Computed values

When AlBe2Ru2 [P4/mbm, No. 127] is calculated with r2SCAN, the atomic volume is 10.9 Å^3/atom. We ran r2SCAN on TaMgLaSrO6 [Pc, No. 7] and found that its atomic volume is 12.7 Å^3/atom.